With r2SCAN meta-GGA, we obtain for an Bi atom inserted into amorphous TiN (optimized from starting points in the largest free-volume pockets, avg. over sites) (remark: a learned potential made the glass) a net Bader charge on Bi at the saddle point of the lowest-barrier jump of -0.72 e, a volume enclosed by the zero-flux surfaces around Bi at the lowest-barrier hop's saddle point of 29.6 Å3, an atomic magnetic moment of Bi at the saddle of the minimum-barrier hop of 0 μ_B and a nearest-neighbour distance of Bi at the saddle point of the lowest-barrier hop of 2.61 Å.
With r2SCAN meta-GGA, we obtain for an Bi atom inserted into amorphous Ta4N (optimized from starting points in the largest free-volume pockets, avg. over sites) (remark: a learned potential made the glass) a q_Bader(Bi) at the energy minimum of -0.88 e, a Bader volume of Bi at its equilibrium site of 24.2 Å3, a Bi magmom, relaxed site of 0 μ_B and a first-neighbour distance of the Bi atom at its local energy minimum of 2.74 Å.
With r2SCAN meta-GGA, we obtain for Bi migration by the vacancy mechanism in ScAl [Pm-3m] (on Al's site, paired with a vacancy of Al) a Bader charge on Bi in the most stable configuration of -1.67 e, a magnetic moment of Bi in the lowest-energy state of 0 μ_B, a relaxation volume in the lowest-energy state of 9.3 Å3, a d_min(Bi-Sc) in the lowest-energy configuration of 2.93 Å and a d_min(Bi-Al) in the lowest-energy configuration of 3.46 Å.
Calculations on an Bi atom inserted into amorphous Ni55W45 (optimized from starting points in the largest free-volume pockets, avg. over sites) with r2SCAN meta-GGA (remark: a learned potential made the glass) yield a q_Bader(Bi) at the energy minimum of 0.00 e, a Bader volume of Bi at its equilibrium site of 18.6 Å3, a Bi magmom, relaxed site of 0 μ_B and a first-neighbour distance of the Bi atom at its local energy minimum of 2.53 Å.
With r2SCAN meta-GGA, we obtain for Bi-for-W substitution in amorphous W50Si20N30 (sample mean, one value per site) (remark: a learned potential made the glass) a net atomic charge of Bi from Bader analysis of 0.41 e, a Bader atomic volume of Bi of 20.8 Å3, a Bi magmom of 0 μ_B and a shortest Bi–X distance (X = any atom) of 2.49 Å.
With r2SCAN meta-GGA, we obtain for Bi on Ir's site in IrAl [Pm-3m] a q_Bader(Bi) of -0.39 e, a μ(Bi) of 0 μ_B, an Ω_rel of 16.1 Å3, a shortest bismuth-aluminum distance of 2.74 Å and a shortest bismuth-iridium distance of 3.02 Å.
Calculations on cleavage fracture on a (111) plane decorated with Bi_Cu substitutional defects in Cu [Fm-3m] (Bi in the uncleaved crystal, Bi areal density 18.09 nm⁻², i.e. 1 per 2D primitive cell, uncharged cell, interlayer spacing 2.06 Å at the cut) with r2SCAN meta-GGA (remark: the guests by themselves already part the crystal) yield a q_Bader(Bi) of 0.09 e, a nearest-neighbor Bi-Bi distance of 2.527 Å and a length increase ΔL perpendicular to the sheet of 1.69 Å.